NH$_{3}$ on Cp-precovered Mo(110) (1.7 Cp/nm²), 1.75 nm² of surface per periodic cell by rev-vdW-DF2 => shortest N–Mo bond length between adsorbate and surface 2.30 Å, longest N–H bond in the adsorbed species 1.03 Å